Simulation summary

[HSE] 4H-SiC [P63mc], Re on Si's site, 4H polytype, charge 0, spin 1/2, on the hexagonal site of Si, about Cs symmetry, nucleus: C with 3 Si at 1.88 Å and 1 Re at 2.00 Å, 2.0 Å from the atom with the most spin, mean of 3 alike (remark: a mean over unlike nuclei or directions): ¹³C isotropic hyperfine parameter a_iso = -13.7 MHz, anisotropic ¹³C HFC A_aniso (A∥ = A_iso + 2A_aniso) = 1.61 MHz, N↑ − N↓ in the atom's Voronoi cell = 0.020 electrons, integrated s spin density inside the atomic PAW sphere = -0.002 electrons, p contribution to the site's PAW-sphere spin magnetisation = -0.005 electrons
[r2SCAN on HSE06 geometries] cubic diamond (C), silver on a lattice site, charge +1, spin 1, about C3v symmetry, nucleus: C with 4 C at 1.53 to 1.55 Å, 2.29 Å from the atom with the most spin, mean of 3 alike (remark: in a test radical the isotropic part was over 25% off the all-electron value): ¹³C isotropic hyperfine parameter a_iso = 13.3 MHz, anisotropic ¹³C HFC A_aniso (A∥ = A_iso + 2A_aniso) = 1.87 MHz